Simulation summary

Compound, System, Method, Remark, Result
isolated neutral Cs–Au atom pair, "lowest-energy state found, zero impact parameter, as a function of c.m. collision energy", scalar-relativistic CCSD(T), not checked against measurements, r_min(E = 1 eV) 2.141 Å; r_min(E = 3 eV) 2.026 Å; r_min(E = 10 eV) 1.814 Å; r_min(E = 30 eV) 1.571 Å; r_min(E = 100 eV) 1.289 Å; r_min(E = 300 eV) 1.041 Å
isolated neutral Br–Rh atom pair, "lowest-energy state found, zero impact parameter, as a function of c.m. collision energy", scalar-relativistic Hartree-Fock, not checked against measurements, r_min(E = 1 eV) 1.940 Å; r_min(E = 3 eV) 1.835 Å; r_min(E = 10 eV) 1.631 Å; r_min(E = 30 eV) 1.396 Å; r_min(E = 100 eV) 1.130 Å; r_min(E = 300 eV) 0.896 Å
isolated neutral Na–Hf atom pair, "lowest-energy state found, zero impact parameter, as a function of c.m. collision energy", scalar-relativistic Hartree-Fock, not checked against measurements, r_min(E = 300 eV) 0.736 Å; r_min(E = 1000 eV) 0.522 Å; r_min(E = 3000 eV) 0.3586 Å
an isolated pair of neutral Ne and Zr atoms, "lowest electronic state found, head-on collision, by centre-of-mass energy", scalar-relativistic LDA, not checked against measurements, r_min(E = 1000 eV) 0.4662 Å; r_min(E = 3000 eV) 0.3048 Å
an isolated pair of neutral Si and Ba atoms, "lowest electronic state found, head-on collision, by centre-of-mass energy", scalar-relativistic LDA, not checked against measurements, r_min(E = 1000 eV) 0.563 Å; r_min(E = 3000 eV) 0.3788 Å
isolated neutral Be–I atom pair, "lowest-energy state found, zero impact parameter, as a function of c.m. collision energy", scalar-relativistic Hartree-Fock, not checked against measurements, r_min(E = 1 eV) 1.675 Å; r_min(E = 3 eV) 1.584 Å; r_min(E = 10 eV) 1.397 Å; r_min(E = 30 eV) 1.148 Å; r_min(E = 100 eV) 0.836 Å; r_min(E = 300 eV) 0.598 Å
isolated neutral Br–Hg atom pair, "lowest-energy state found, zero impact parameter, as a function of c.m. collision energy", scalar-relativistic r²SCAN, not checked against measurements, r_min(E = 1 eV) 2.035 Å; r_min(E = 3 eV) 1.910 Å; r_min(E = 10 eV) 1.703 Å; r_min(E = 30 eV) 1.468 Å; r_min(E = 100 eV) 1.191 Å; r_min(E = 300 eV) 0.951 Å
an isolated pair of neutral B and Re atoms, "lowest electronic state found, head-on collision, by centre-of-mass energy", scalar-relativistic Hartree-Fock, "not checked against measurements; lacks spin-orbit coupling, which matters here", r_min(E = 3 eV) 1.481 Å; r_min(E = 10 eV) 1.282 Å; r_min(E = 30 eV) 1.070 Å; r_min(E = 100 eV) 0.828 Å; r_min(E = 300 eV) 0.618 Å
isolated neutral In–Hg atom pair, "lowest-energy state found, zero impact parameter, as a function of c.m. collision energy", scalar-relativistic ωB97M-V, not checked against measurements, r_min(E = 1 eV) 2.323 Å; r_min(E = 3 eV) 2.106 Å; r_min(E = 10 eV) 1.833 Å; r_min(E = 30 eV) 1.573 Å; r_min(E = 100 eV) 1.285 Å; r_min(E = 300 eV) 1.023 Å
isolated neutral Ba–Au atom pair, "lowest-energy state found, zero impact parameter, as a function of c.m. collision energy", scalar-relativistic ωB97M-V, not checked against measurements, r_min(E = 1 eV) 2.133 Å; r_min(E = 3 eV) 2.017 Å; r_min(E = 10 eV) 1.803 Å; r_min(E = 30 eV) 1.559 Å; r_min(E = 100 eV) 1.280 Å; r_min(E = 300 eV) 1.036 Å
isolated neutral Cu–Bi atom pair, "lowest-energy state found, zero impact parameter, as a function of c.m. collision energy", scalar-relativistic r²SCAN, not checked against measurements, r_min(E = 300 eV) 0.915 Å; r_min(E = 1000 eV) 0.675 Å; r_min(E = 3000 eV) 0.4973 Å
isolated neutral Rh–W atom pair, "lowest-energy state found, zero impact parameter, as a function of c.m. collision energy", scalar-relativistic PBE0, "not checked against measurements; lacks spin-orbit coupling, which matters here", r_min(E = 1 eV) 1.717 Å; r_min(E = 3 eV) 1.662 Å; r_min(E = 10 eV) 1.542 Å; r_min(E = 30 eV) 1.378 Å; r_min(E = 100 eV) 1.159 Å
isolated neutral As–Kr atom pair, "lowest-energy state found, zero impact parameter, as a function of c.m. collision energy", scalar-relativistic PBE0, not checked against measurements, r_min(E = 1 eV) 2.604 Å; r_min(E = 3 eV) 2.090 Å; r_min(E = 10 eV) 1.707 Å; r_min(E = 30 eV) 1.413 Å; r_min(E = 100 eV) 1.101 Å; r_min(E = 300 eV) 0.837 Å
isolated neutral Li–Co atom pair, "lowest-energy state found, zero impact parameter, as a function of c.m. collision energy", scalar-relativistic PBE0, not checked against measurements, r_min(E = 1 eV) 1.531 Å; r_min(E = 3 eV) 1.330 Å; r_min(E = 10 eV) 1.052 Å; r_min(E = 30 eV) 0.829 Å; r_min(E = 100 eV) 0.605 Å; r_min(E = 300 eV) 0.4156 Å
isolated neutral Be–Fe atom pair, "lowest-energy state found, zero impact parameter, as a function of c.m. collision energy", scalar-relativistic CCSD(T), "not checked against measurements; less sure, as one determinant describes the pair poorly", r_min(E = 3 eV) 1.419 Å
an isolated pair of neutral Rh and Hf atoms, "lowest electronic state found, head-on collision, by centre-of-mass energy", scalar-relativistic ωB97M-V, "not checked against measurements; lacks spin-orbit coupling, which matters here", r_min(E = 1 eV) 1.678 Å; r_min(E = 3 eV) 1.633 Å; r_min(E = 10 eV) 1.524 Å; r_min(E = 30 eV) 1.366 Å; r_min(E = 100 eV) 1.148 Å